Crystal  Symmetry  Case  Functional  Remark  Work function [eV]  experiment
CoNi2Al4  #166  (0001) facet, film thickness 19.4 Å  SCAN+rVV10  -  4.36  -
La2Sc2Sb2P  #139  (100) facet, film thickness 7.2 Å  r2SCAN+SOC  -  3.24  -
Mn5Ir  #189  (10-10) facet, film thickness 11.3 Å  r²SCAN  -  4.38  -
Nb2CoSi2  #12  (100) facet, film thickness 8.4 Å  r2SCAN+rVV10  -  4.11  -
ordered Hf0.5Ti0.5S0.5Se1.5  -  vanadium substituting for Ti in a sheet, sublattice concentration 1/6  GGA-PBEsol  -  5.47  -
LaScPd2Ga2  #164  (10-10) facet, film thickness 11.5 Å  HSE  -  4.30  -
fluorite-type PtSn2  -  (110) facet, film thickness 4.6 Å  GGA-PBEsol  doubtful  4.46  -
Ba2Au6AgZn  #12  (010) facet, film thickness 6.9 Å  HSE  -  3.81  -
aluminum  -  (001) facet, film thickness 6.0 Å  r²SCAN  doubtful  4.48  work function 4.41 eV (fcc, (001) face)
Mg3Y3Ir2Au  -  (10-10)-oriented film, ~13 Å thick, indexed on the ordered crystal's axes, outermost Y replaced by La  HSE12s  -  2.43  -
Ag2V3S6Te  #189  (10-10) facet, film thickness 4.7 Å  HSE  doubtful  5.38  -
CaZnPtGe2  #119  (100) facet, film thickness 8.3 Å  r²SCAN  -  3.99  -
Fe2Ge  #139  (110) facet, film thickness 10.8 Å  HISS  doubtful: the cells may be in different spin or electronic states, so their differences needn't come from the stated change  4.22  -
ScGeTe3  #11  nanosheet, 1L  rVV10  -  5.53  -
ordered GaTe0.5Se0.5  -  neutral Ga antisite on the Te site in a sheet, 32 atoms per supercell  GGA-PBEsol  doubtful  4.78  -
Sc4TiO4Se4  C2/m  (100) surface, 19.7 Å film  r²SCAN  -  4.00  -
PdZn5  -  (010)-oriented film, roughly 12 Å in thickness, outermost Zn sites occupied by In  r²SCAN  -  3.90  -
MgTi2Ir2  -  (101)-oriented film, ~11 Å thick, indexed on the ordered crystal's axes, outermost Ir replaced by Rh  DFT-LDA  -  3.97  -
SrScSn  #129  (100) facet, film thickness 7.2 Å  WC  -  3.15  -
ScV2B6  P6/mmm  (10-10) surface, 18.1 Å film  r²SCAN  -  5.48  -
HfPtNiZn  I-4m2  (100) surface, 9.9 Å film  HSEsol  -  4.38  -
PtAu3  R-3m  (11-20) surface, 4.3 Å film  r²SCAN  -  5.04  -
AuCuIn  I4mm  (110) surface, 9.6 Å film  optB88-vdW  -  4.45  -
LaRhIn2  #63  (001) facet, film thickness 7.9 Å  HSE  -  3.78  -
ordered Hf0.75Ti0.25Te2  -  nanosheet  GGA-PBEsol  -  4.78  -
MnCu4S5  #82  (100) facet, film thickness 12.1 Å  r²SCAN  -  5.94  -
TiMo2NbC4  #12  (010) facet, film thickness 7.7 Å  r2SCAN+SOC  -  3.95  -
YHf4Ru5  P4/mmm  (110) surface, 9.1 Å film  vdW-DF2  -  4.49  -
perovskite NaOsO3  -  (100) facet, film thickness 5.4 Å  vdW-DF-cx  -  4.60  -
TaMoNiAl  F-43m  (110) surface, 4.3 Å film  HISS  -  4.44  -
TiAl8  I4/mmm  (001) surface, 5.8 Å film  GGA-PBEsol  -  4.31  -
FePt2  -  (10-10)-oriented film, roughly 15 Å in thickness, outermost Fe sites occupied by Os  r²SCAN  -  4.93  -